DFT results

a free-standing (111) film of 2 cation layers cut from polar orthorhombic (Pca21) ZrO2, polar axis c, bare by one-shot HSE06 on r2SCAN+rVV10 orbitals and geometries (remark: not checked against measurements; includes the effect of the field from its faces' net charge) => slab energy in excess of the bulk crystal divided by the total area of both surfaces 1.132 J m-2, E_rel (reference: bulk monoclinic P21/c) 870.5 meV per cation
free-standing (100) slab of polar orthorhombic (Pca21) Hf₀.₅Zr₀.₅O₂ with 3 cation layers, [001] polar axis, Hf and Zr on alternating atomic planes, pristine surfaces identified by the unrelaxed slab's polarization by r2SCAN+rVV10 (remark: not checked against measurements; the film left that phase as it relaxed, and what it became depends on the search) => slab energy in excess of the bulk crystal divided by the total area of both surfaces 1.754 J m-2, E_rel (reference: bulk monoclinic P21/c) 969.2 meV per cation, vacuum level offset ΔE_vac (positive polar face minus negative polar face) 0.00 eV
free-standing HfO₂(111) (rhombohedral R3 parent phase, thickness of 5 cation layers), indexed on a 5.1 × 5.1 × 5.1 Å cell, at -1.5% biaxial strain, bare, faces named by its polarization as cut by PBEsol on r2SCAN+rVV10 geometries (remark: not checked against measurements; the film left that phase as it relaxed, and what it became depends on the search) => surface excess energy per unit area, averaged over both sides and referenced to the equally strained crystal 0.864 J m-2, total energy referenced to the zero-strain bulk monoclinic phase (space group P21/c) 439.4 meV per cation, vacuum level offset ΔE_vac (positive polar face minus negative polar face) 0.00 eV